r2SCAN+rVV10 predicts that glassy SiO2–TiO2–B2O3 (67 mol% SiO2, 26.6 mol% TiO2, 6.4 mol% B2O3) (remark: a learned potential made the glass) has an average BEC of B of 2.32 e, an average BEC of O of -1.77 e, an average BEC of Si of 3.43 e and an average BEC of Ti of 3.90 e.
r2SCAN+rVV10 predicts that glassy SnO2–ZnO (62 mol% SnO2, 38 mol% ZnO) (remark: a learned potential made the glass) has an average BEC of O of -2.06 e, an average BEC of Sn of 4.02 e and an average BEC of Zn of 2.23 e.
r2SCAN+rVV10 gives glassy SiO2–B2O3–TiO2 (69.5 mol% SiO2, 19.8 mol% B2O3, 10.8 mol% TiO2) (remark: a learned potential made the glass) an average BEC of B of 2.30 e, an average BEC of O of -1.64 e, an average BEC of Si of 3.32 e and an average BEC of Ti of 3.61 e.
r2SCAN+rVV10 gives glassy HfO2–MgO–La2O3 (87.2 mol% HfO2, 10.3 mol% MgO, 2.6 mol% La2O3) (remark: a learned potential made the glass) an average BEC of Hf of 4.94 e, an average BEC of La of 4.32 e, an average BEC of Mg of 2.19 e and an average BEC of O of -2.47 e.
r2SCAN+rVV10 predicts that glassy ZrO2–TiO2–Al2O3 (62.6 mol% ZrO2, 25.7 mol% TiO2, 11.7 mol% Al2O3) (remark: a learned potential made the glass) has an average BEC of Al of 3.12 e, an average BEC of O of -2.44 e, an average BEC of Ti of 4.74 e and an average BEC of Zr of 5.17 e.
r2SCAN+rVV10 predicts that glassy Al2O3–ZrO2 (90.5 mol% Al2O3, 9.5 mol% ZrO2) (remark: a learned potential made the glass) has an average BEC of Al of 2.79 e, an average BEC of O of -1.89 e and an average BEC of Zr of 4.55 e.
r2SCAN+rVV10 gives glassy Ta2O5–Bi2O3–GeO2 (46 mol% Ta2O5, 31 mol% Bi2O3, 23 mol% GeO2) (remark: a learned potential made the glass) an average BEC of Bi of 4.37 e, an average BEC of Ge of 3.90 e, an average BEC of O of -2.48 e and an average BEC of Ta of 6.05 e.
r2SCAN+rVV10 predicts that amorphous Al34Ba30La28Si8 oxide (remark: a learned potential made the glass) has an average BEC of Al of 2.54 e, an average BEC of Ba of 2.66 e, an average BEC of La of 3.87 e, an average BEC of O of -2.15 e and an average BEC of Si of 3.03 e.
r2SCAN+rVV10 predicts that amorphous Al70Hf30 oxynitride with 32% N (remark: a learned potential made the glass) has an average BEC of Al of 2.81 e, an average BEC of Hf of 4.54 e, an average BEC of N of -2.63 e and an average BEC of O of -2.21 e.
r2SCAN+rVV10 gives glassy 65SiO2·5B2O3·17.6K2O·7.5CaO·4.9MgO (remark: a learned potential made the glass) an average BEC of B of 1.93 e, an average BEC of Ca of 2.25 e, an average BEC of K of 1.18 e, an average BEC of Mg of 1.89 e, an average BEC of O of -1.62 e and an average BEC of Si of 2.99 e.
r2SCAN+rVV10 gives glassy TiO2–Nb2O5–SiO2–Al2O3 (49 mol% TiO2, 18.7 mol% Nb2O5, 21.9 mol% SiO2, 10.3 mol% Al2O3) (remark: a learned potential made the glass) an average BEC of Al of 3.25 e, an average BEC of Nb of 5.94 e, an average BEC of O of -2.28 e, an average BEC of Si of 3.87 e and an average BEC of Ti of 4.75 e.
r2SCAN+rVV10 gives glassy H6N32Si62 (ρ = 2.383 g/cm³) (remark: a learned potential made the glass) an average BEC of H of -0.71 e, an average BEC of N of -3.05 e and an average BEC of Si of 1.66 e.
r2SCAN+rVV10 gives amorphous Al32Zn25P23B20 oxide (remark: a learned potential made the glass) an average BEC of Al of 2.81 e, an average BEC of B of 2.15 e, an average BEC of O of -1.65 e, an average BEC of P of 3.47 e and an average BEC of Zn of 2.10 e.
r2SCAN+rVV10 gives glassy Al2O3–BaO–SiO2–ZrO2 (37 mol% Al2O3, 34.2 mol% BaO, 21.9 mol% SiO2, 6.8 mol% ZrO2) (remark: a learned potential made the glass) an average BEC of Al of 2.58 e, an average BEC of Ba of 2.63 e, an average BEC of O of -1.87 e, an average BEC of Si of 3.10 e and an average BEC of Zr of 4.26 e.
r2SCAN+rVV10 gives amorphous B65Al19Si10Mg6 oxide (remark: a learned potential made the glass) an average BEC of Al of 2.73 e, an average BEC of B of 2.18 e, an average BEC of Mg of 2.04 e, an average BEC of O of -1.56 e and an average BEC of Si of 3.18 e.
r2SCAN+rVV10 predicts that glassy Al2O3–BaO–HfO2–SrO (36.1 mol% Al2O3, 29.9 mol% BaO, 17.7 mol% HfO2, 16.3 mol% SrO) (remark: a learned potential made the glass) has an average BEC of Al of 2.58 e, an average BEC of Ba of 2.66 e, an average BEC of Hf of 4.35 e, an average BEC of O of -2.02 e and an average BEC of Sr of 2.45 e.